DFT results

Within HSE06 hybrid DFT, GdSi in Pnma, orthorhombic is found to have a calculated Eg of 0.0 eV.
a (11-20)-oriented GdCuO2 surface in R-3m, rhombohedral (5.4 Å film) was studied in DFT (PBEsol), where its calculated Eg equals 1.2 eV.